DFT results

Within r2SCAN+D3(BJ), WNbTa2S8 (Pmm2) is found to have an average DOS within approximately ±0.4 eV of the Fermi level of 0.500 states/eV per atom.
Within r2SCAN, Zn3AgTi12 (P4/mmm) is found to have an average DOS within approximately ±0.4 eV of the Fermi level of 1.229 states/eV per atom.
Mo5Nb2Ta (I4/mmm) was studied in PBEsol, where its E_form equals -0.13 eV/atom.
Within MACE-MPA-0 (machine-learned potential), substitutional sulfur on the tellurium site in Y8GeTe3Se3 (R-3m) (1/6 substitution) is found to have a substitution energy E_sub of -1.07 eV.
Within OFR2, Al2Au3 (R-3m) (remark: doubtful: it includes the strain energy of another functional's geometry) is found to have an E_form of -0.25 eV/atom.
TaHf2S4Te2 (P3m1) was studied in LDA, where its average DOS within approximately ±0.4 eV of the Fermi level equals 0.365 states/eV per atom.
Within TM, Se substituting for As (site 1 of 2) in Al8P3As2Sb3 (Cm) (1 in 4) is found to have a theoretical maximum gap around the Fermi energy of 0.350 eV and a theoretical E_gap (HOMO-LUMO) of 0.000 eV.
V2IrC (P63/mmc) was studied in PBEsol, where its lowest Γ-point phonon frequency excluding acoustic modes (imaginary reported as negative) equals 74.74 cm-1.
Substitutional oxygen on the boron site in CrB-type NbB (1/14 substitution) was studied in PBEsol, where its average DOS within approximately ±0.4 eV of the Fermi level equals 0.307 states/eV per atom.
Within PBEsol, the (1 0 0) face of Ni5Ge (Cmmm) (7.1 Å thick) is found to have a net magnetization of 0.17 μB per atom.
Within rVV10, the (0 0 1) face of rock-salt PbPo (16.4 Å thick) is found to have an E_vac − E_VBM of 4.63 eV.
Within PET-OMat-S (machine-learned potential), In6CuCo2Ni6 (R-3) is found to have an aggregate shear-wave velocity VS of 1.942 km s⁻¹ and a θD from elastic constants of 257.8 K.
Within PBEsol, a neutral chlorine vacancy defect in TlCaSbCl6 (P312) (supercell size: 27 atoms, reference: pure elements) is found to have a defect formation enthalpy ΔHf of 2.85 eV.
Substitutional rhodium on the selenium site in β-InSe (1/16 substitution) was studied in MACE-MPA-0 (machine-learned potential) (remark: doubtful: it includes the strain energy of another functional's geometry), where its substitution energy E_sub equals 2.94 eV.
Substitutional arsenic on the tin site (next to 3 Ge and 1 Si) in Sn2Ge7Si7 (Pm) (1/4 substitution) was studied in LDA, where its theoretical E_gap (HOMO-LUMO) equals 0.000 eV.
Within r2SCAN, the (0 1 0) face of Mo6NbTaTi (Fmm2) (13.3 Å thick) is found to have an average nearest-neighbor distance of 2.671 angstrom, a film thickness t from the outermost nuclear positions of 11.06 angstrom and a shortest interatomic distance of 2.664 angstrom.